Computed values

| Formula | Symmetry | Case | Functional | Result |
|---|---|---|---|---|
| Cd2Hg2ZnS5 | R3m | -0.75% (0001) biaxial strain | HSE06 hybrid DFT | calculated band gap 1.2 eV |
| MnIn2 | P4/mmm | - | r2SCAN meta-GGA | density of states within about 0.4 eV of the Fermi energy 0.502 states/eV per atom; spin polarization ratio near the Fermi energy -17.64 %; maximum phonon frequency at Γ (simulation cell) 220.8 cm-1; maximum atom-resolved spin moment 3.760 Bohr magnetons |